Computed values

amorphous InGaZnO4, Ga atom (bonded to 4 O; to 5 O without the defect; 2.92 Å from the defect) at an O vacancy holding one H (charge -1; as H on metal; the missing O was bonded to 1 Ga and 3 Zn; nearest metals Zn at 1.8 Å, Zn at 1.9 Å, Zn at 2.0 Å, Ga at 3.0 Å and In at 3.3 Å) by LAK on r2SCAN geometries (remark: such values missed their lab check; a learned potential made the glass; it may ionize in a larger cell; metals trap two of the electrons, and in HSE06 such forms are almost never as stable as charge +1) -> quadrupole coupling C_Q of ⁷¹Ga -24.5 MHz